DFT results

Formula & Space group & Method & E$_{form}$ [eV atom⁻¹] \\
\hline
monoclinic La1 O4 Pr1 Rb2 & P2/m & DFT (r2SCAN) & -2.8 \\
cubic Ba1 Nb1 O6 Sr1 W1 & F-43m & r²SCAN+U & -2.9 \\
Na4IrO5 & P-1 & DFT (r2SCAN) & -1.5 \\
orthorhombic Cl1 K2 Na1 O1 & Amm2 & r²SCAN+rVV10 & -1.6 \\
monoclinic Ca2 In1 O6 Pt1 & P2$_{1}$/c & DFT (r2SCAN) & -2.0 \\
rhombohedral Ni1 O6 Sc2 Ti1 & R3 & r²SCAN+U & -3.2 \\
orthorhombic Ca1 O6 Sc4 & Cmcm & DFT (r2SCAN) & -3.5 \\
rhombohedral Ag6 Al1 Ga1 & R-3 & DFT (r2SCAN) & 0.0 \\
monoclinic Ge1 Pu1 S3 Tl1 & P2$_{1}$/m & r²SCAN+rVV10 & -1.1 \\
trigonal O6 Pb1 Sn1 W1 & P-31c & DFT (r2SCAN) & -1.9 \\
Ba2CuHgO4 & P4/mmm & r²SCAN+U & -1.9 \\
hexagonal Ca6 N5 V1 & P6$_{3}$/mcm & DFT (r2SCAN) & -1.1 \\
monoclinic Pu2 S6 Tl3 Zr1 & C2/m & r²SCAN+rVV10 & -1.5 \\
hexagonal Ge1 Hf1 Ru1 & P-62m & DFT (r2SCAN) & -0.8 \\
orthorhombic Cd1 Mg1 Se1 Te1 & I2$_{1}$2$_{1}$2$_{1}$ & r²SCAN+rVV10 & -0.9 \\
triclinic C$_{14}$H$_{18}$N$_{6}$ & P-1 & r²SCAN+rVV10 & 0.0 \\
tetragonal Au3 Bi1 Pd12 & P4/mmm & DFT (r2SCAN) & -0.1 \\
monoclinic Cu2 Rb2 Se4 U1 & C2/m & r²SCAN+rVV10 & -1.2 \\
orthorhombic Ba2 Bi4 Zn3 & Cmce & r²SCAN+rVV10 & -0.5 \\
triclinic Ba3 Li1 O9 Pu2 & P1 & r²SCAN+U & -3.0 \\
orthorhombic F7 Li4 Ti1 & Imm2 & r²SCAN+U & -3.3 \\
triclinic Cs2 O13 P4 Ti1 & P-1 & DFT (r2SCAN) & -2.6 \\
Ag3VSe3S & R3m & r²SCAN+rVV10 & -0.4 \\
monoclinic Am4 Cu4 K2 S9 & C2/m & DFT (r2SCAN) & -1.4 \\
trigonal At2 Eu1 & P-3m1 & r²SCAN+rVV10 & -1.6 \\
orthorhombic Rh2 Sn7 Sr3 & Cmmm & DFT (r2SCAN) & -0.6 \\
orthorhombic Al1 Y3 & Immm & DFT (r2SCAN) & -0.2 \\
cubic Co7 Ni1 & Fm-3m & DFT (r2SCAN) & 0.0 \\
monoclinic In3 Pd1 Sn1 & C2/m & DFT (r2SCAN) & -0.2 \\
orthorhombic As2 Ti1 & Pnma & DFT (r2SCAN) & -0.7 \\
Ba6BiTe2I3 & C2/m & r²SCAN+rVV10 & -1.8 \\
cubic In1 Ni4 Sc1 & F-43m & DFT (r2SCAN) & -0.4 \\